Simulation summary

clean Si(001)-2×1, reaction Sb (adatom) + Si (top layer) → Sb (top layer) + Si (adatom) (incorporation of an adatom), 2.36 nm² cell / r2SCAN+rVV10 / mean Sb–host bond length (Sb as an adatom): 2.58 angstrom / mean Sb-host bond distance (Sb in the surface layer): 2.61 angstrom